intermetallic Au5Ag, (10-10) film, t_film ≈ 9 Å, surface ∥ parent {11-20}_hex by HSE06 hybrid DFT => D(E) averaged from about 0.2 eV below to about 0.2 eV above EF 0.217 states/eV per atom
MgTiN2 (magnesium titanium nitride) (space group R-3m, No. 166), (11-20) surface plane, film thickness 7.5 Å by DFT-LDA (remark: doubtful: it includes the strain energy of another functional's geometry) => surface energy 2.86 J/m2
MoCo2Al (space group P4/mmm), (110) surface, 7.6 Å film by HISS => computed energy band gap 0.00 eV
intermetallic Y3PtPd2In3 (space group P31m, No. 157), neutral hydrogen interstitial, 27 atoms per supercell, pure elements as reference by SevenNet-l3i5 (machine-learned potential) => formation energy -0.39 eV
CaIrCoSi2 (calcium iridium cobalt silicide) (space group I-4m2, No. 119), (100) surface plane, film thickness 5.9 Å by r2SCAN meta-GGA => computed energy band gap 0.00 eV
HfTi2VSi8 (hafnium titanium vanadium silicide) (space group P1, No. 1), neutral vanadium-on-silicon antisite (next to 2 Hf, 2 Si and 4 Ti), 36 atoms per supercell, pure elements as reference by HSE06 hybrid DFT (remark: doubtful: it includes the strain energy of another functional's geometry) => formation energy 0.78 eV
Zr2N2Te (space group P63/mmc, No. 194), (11-20) surface plane, film thickness 5.5 Å by r2SCAN+SOC => CBM depth below vacuum 4.76 eV
B2 PdCu (space group Pm-3m), Sn substituting for Cu, 1 in 16 by HSE06 hybrid DFT => substitution energy E_sub -2.46 eV
intermetallic PtBi2 (space group P-3m1, No. 164), substitutional antimony impurity at the bismuth site, with 5.56% antimony by SCAN => D(E) averaged from about 0.4 eV below to about 0.4 eV above EF 0.560 states/eV per atom
Mg2Pb2SnS5 (space group R3m), (11-20) surface, 5.9 Å film by vdW-DF2 => IP 4.99 eV
C14 HfFe2 by MACE-MPA-0 (machine-learned potential) => average volume per atom 14.3 Å3/atom
intermetallic TiCu2Al (space group Fm-3m, No. 225), substitutional gold impurity at the aluminum site, substituted fraction x = 1/8 by r2SCAN meta-GGA => substitution energy E_sub 0.32 eV
intermetallic TiNbAl2 (space group P4/mmm, No. 123), neutral titanium-on-aluminum antisite, supercell of 32 atoms by DFT (PBEsol) => D(E) averaged from about 0.4 eV below to about 0.4 eV above EF 0.667 states/eV per atom
Ag2MnF6 (silver manganese fluoride) (space group C2/m, No. 12) by r2SCAN meta-GGA (remark: doubtful: it includes the strain energy of another functional's geometry) => formation energy per atom -2.07 eV/atom
Sr2HfSnO6 (space group P21/c), Zr substituting for Hf, 1 in 4 by MACE-MPA-0 (machine-learned potential) => substitution energy E_sub 0.75 eV
intermetallic Y2Pt3ZnGa4 (space group P-4m2, No. 115), neutral zinc-on-yttrium antisite, supercell of 30 atoms by r2SCAN meta-GGA => D(E) averaged from about 0.4 eV below to about 0.4 eV above EF 0.447 states/eV per atom
intermetallic Ba4Co3NiGa8 (space group Cm, No. 8) by PET-OMat-S (machine-learned potential) => bulk modulus B 51 GPa
BaLaO2I (space group I4mm, No. 107) by r2SCAN meta-GGA => bulk modulus B 37 GPa
Hf5S5Se3Te2 (space group Cm, No. 8) by r2SCAN+D3(BJ) => average volume per atom 25.0 Å3/atom
Sr2OsO6 (strontium osmium oxide) (space group P-3, No. 147), substitutional yttrium impurity at the strontium site, substituted fraction x = 1/6 by HSE06 hybrid DFT (remark: doubtful: the cells may be in different spin or electronic states, so their differences needn't come from the stated change) => computed largest energy gap near the Fermi level 1.887 eV, computed E_LUMO − E_HOMO 0.000 eV
intermetallic BaPt4In6 (space group I-42m, No. 121), (001) surface plane, film thickness 14.9 Å by HSE12 => computed energy band gap 0.00 eV
KAgRuF6 (potassium silver ruthenium fluoride) (space group P312, No. 149) by WC => largest local magnetic moment (spin contribution) 1.429 Bohr magnetons
La2Rh2In (space group P4/mbm), Y substituting for La, 1 in 12 by DFT (PBEsol) => substitution energy E_sub -0.07 eV
Tc2P3 (technetium phosphide) (space group C2/m, No. 12) by DFT (PBEsol) => D(E) averaged from about 0.2 eV below to about 0.2 eV above EF 0.288 states/eV per atom
Ca8PN4 (space group F-43m) by PET-OMat-S (machine-learned potential) (remark: without LO-TO splitting) => highest phonon wavenumber at q = 0 (without LO–TO splitting) 462 cm^-1
intermetallic NbW6Mo5 (space group Immm, No. 71) by r2SCAN meta-GGA => lattice constant a 4.478 Å, cell parameter along the b axis 6.341 Å, length of lattice vector c 13.47 Å, mass per unit volume 14.55 g/cm^3, average nearest-neighbour interatomic distance 2.730 Å, minimum nearest-neighbour distance 2.721 Å
Ca2AgAu3Si2S8 (space group P2, No. 3) by DFT (PBEsol) => average volume per atom 21.8 Å3/atom
KScSeTe (space group R3m, No. 160), (11-20) surface plane, film thickness 4.1 Å by HLE17 => CBM depth below vacuum 3.82 eV
USbS (space group P4/nmm, No. 129), substitutional plutonium impurity at the uranium site, substituted fraction x = 1/8 by HSE06 hybrid DFT => M_tot per cell 25.71 Bohr magnetons, largest local magnetic moment (spin contribution) 4.735 Bohr magnetons
LuOBr (space group R-3m), sheet, 2 layers by r2SCAN+D3(BJ) => CBM depth below vacuum 3.20 eV
intermetallic BaPd5Au7 (space group C2, No. 5), neutral gold vacancy (next to 8 Au, 1 Ba and 5 Pd), 26 atoms per supercell, pure elements as reference by r2SCAN meta-GGA => formation energy 0.81 eV
ZrNb3C3 (zirconium niobium carbide) (space group R3m, No. 160), (11-20) surface plane, film thickness 4.7 Å by HSE06 hybrid DFT => D(E) averaged from about 0.2 eV below to about 0.2 eV above EF 0.518 states/eV per atom